| Crystal | Space group | Case | Theory | Remark | Result |
|---|---|---|---|---|---|
| tantalum disilicide | P3112 | substitutional beryllium on the silicon site, 1 in 18 | DFT (r2SCAN) | - | density of states within about 0.4 eV of the Fermi energy 0.261 states/eV per atom |
| rock-salt titanium nitride | Fm-3m | substitutional nickel on the titanium site, 1 in 16 | AM05 | doubtful: it includes the strain energy of another functional's geometry | substitution energy E_sub 5.05 eV |
| YTi6Sn4 | R-3m | (10-11) surface, 9.6 Å film | DFT-PBEsol | - | density of states within about 0.2 eV of the Fermi energy 1.192 states/eV per atom |
| Ga6N5Sb | Pm | neutral oxygen interstitial defect, 24-atom cell | rMS-RPBEl | - | density of states within about 0.4 eV of the Fermi energy 0.094 states/eV per atom |
| TaNbMoS5Se | P1 | - | rVV10 | - | average volume per atom 19.9 Å³/atom |
| Mg4ZnSTe2Se2 | P1 | - | r2SCAN+rVV10 | - | average volume per atom 27.1 Å³/atom |
| IrRh | R-3m | substitutional cobalt on the iridium site, 1 in 16 | DFT-PBEsol | - | density of states within about 0.4 eV of the Fermi energy 1.149 states/eV per atom; spin polarisation near the Fermi level -1.69 %; maximum site-projected spin moment 1.495 Bohr magnetons |
| potassium monophosphide(100) slab | P212121 | 12.0 Å film | HISS | doubtful: the gap is so narrow that the bands may be crossed or inverted | calculated minimum direct band gap 0.102 eV |